Simulation summary

formula	symmetry	theory	result
LaMgAg2	R-3m	DFT (r2SCAN)	shortest Mg–Ag distance 2.89 angstrom; shortest La–Ag distance 3.09 angstrom
Ba2PaScAs4	P2/m	r2SCAN+rVV10 shifted to the HSE06 gap	refractive index at 589 nm at 47° to the c axis 3.36; refractive index along the b axis at 589 nm 3.74; refractive index at 589 nm for light polarized at 29° to a 4.22
HoAl3Cl12	P3112	r2SCAN+rVV10 shifted to the HSE06 gap	n(0) 1.63; high-frequency dielectric constant 2.66; real part of the complex refractive index at 589 nm 1.65; static electronic birefringence 0.009; birefringence (λ = 589 nm) 0.010; Abbe value 48
C13H11ClF3NO2	P-1	r2SCAN+rVV10 shifted to the HSE06 gap	refractive index at 589 nm for light polarized at 20° to a 1.62; refractive index at 589 nm nearly normal to the ac plane 1.82; refractive index at 589 nm at 8° to the c axis 1.88
Zr2MoGa	P4/mmm	DFT (r2SCAN)	mean Bader effective charge QB of Zr 1.16 e; mean Bader effective charge QB of Mo -1.09 e; mean Bader effective charge QB of Ga -1.24 e
Nb4GeC3	P63/mmc	DFT (r2SCAN)	mean Bader effective charge QB of Nb 1.59 e; mean Bader effective charge QB of Ge -0.84 e; mean Bader effective charge QB of C -1.84 e
ordered W0.5Mo0.5B	Amm2	DFT (r2SCAN)	avg. Bader vol. (W) 13.0 Å³; avg. Bader vol. (Mo) 12.3 Å³; avg. Bader vol. (B) 8.0 Å³
La6Bi2ON	Fm-3m	r2SCAN+rVV10	N_5d(EF) of La in states/(eV·La atom) 1.13; N_4f(EF) of La in states/(eV·La atom) 0.19; N_6s(EF) of Bi in states/(eV·Bi atom) 0.018; N_6p(EF) of Bi in states/(eV·Bi atom) 0.19; N_2p(EF) of O in states/(eV·O atom) 0.069; N_2p(EF) of N in states/(eV·N atom) 0.082
Y2Zr3Ge4	P21/c	DFT (r2SCAN)	principal EFG component Vzz at the Y site -2.41 ×10²¹ V/m²; EFG asymmetry (Y) 0.91
Zr2BiAs	R-3m	DFT (r2SCAN)	computed band gap Eg 0.00 eV
ordered Cs0.5Li0.5YTe2	Cmcm	r2SCAN+rVV10	shortest Li–Te distance 2.67 angstrom; shortest Y–Te distance 3.06 angstrom; shortest Cs–Te distance 3.64 angstrom
KAmGeS4	P21	hybrid DFT (HSE06)	computed band gap Eg 2.01 eV
C8H13Cl2N5O4Zn	P-1	r2SCAN+rVV10	energy separation between the two highest valence bands 0.03 eV
LaPdCuP2	I-4m2	hybrid DFT (HSE06)	computed band gap Eg 0.00 eV
C6H20I4N2O2Pb	P21/c	r2SCAN+rVV10	shortest H–O distance 0.97 angstrom; shortest N–H distance 1.03 angstrom; shortest H–C distance 1.09 angstrom; shortest H–I distance 2.56 angstrom; shortest Pb–I distance 3.17 angstrom
MnGe	C2/m	DFT (r2SCAN)	avg. Bader vol. (Mn) 12.5 Å³; avg. Bader vol. (Ge) 19.8 Å³
InMo6S8	R-3	DFT (r2SCAN)	avg. Bader vol. (In) 19.7 Å³; avg. Bader vol. (Mo) 13.2 Å³; avg. Bader vol. (S) 22.5 Å³
Sr4Mg3Al	P4/mmm	DFT (r2SCAN)	Fermi-level density of states 0.77 per eV per atom
KHgF3	Pm-3m	DFT (r2SCAN)	principal EFG component Vzz at the K site 0.00 ×10²¹ V/m²; principal EFG component Vzz at the Hg site 0.00 ×10²¹ V/m²; principal EFG component Vzz at the F site 10.8 ×10²¹ V/m²; EFG asymmetry (F) 0.00
CoCrTe2	P21/c	r2SCAN+rVV10	magnetic moment 0.00 μB/atom
MnFe3Nb8O24	P1	r2SCAN+U	shortest Nb–O distance 1.80 angstrom; shortest Fe–O distance 2.08 angstrom; shortest Mn–O distance 2.13 angstrom
PdPtAg	P3m1	DFT (r2SCAN)	shear elastic modulus 55.6 GPa; E 151 GPa; Poisson coefficient 0.36; theoretical density 14.5 g/cm^3; modulus of hydrostatic compression 181 GPa; elastic anisotropy (universal index) 1.4
Na3Ag3W2O6F6	R-3	GW (G0W0 from r2SCAN)	computed smallest valence-to-conduction band separation at the same k-point 4.67 eV; renormalisation factor Z at the valence-band maximum 0.75; QP renormalization factor Z_CBM 0.81; bandgap calculated with spin–orbit coupling (SOC) 4.32 eV; computed Eg^dir (with SOC) 4.57 eV
ScTe5	Cm	r2SCAN+rVV10	Fermi-level density of states 0.24 per eV per atom